trigonal Ti2SiMoC4 [P3m1, no. 156], Pb_Si defect (site 1 of 2), 1 in 6 by DFT-r2SCAN -> substitution energy 2.16 eV
YNi3AuB [P-31m], Se substituting for B, 1 in 6 by DFT-HSE06 -> substitution energy 1.12 eV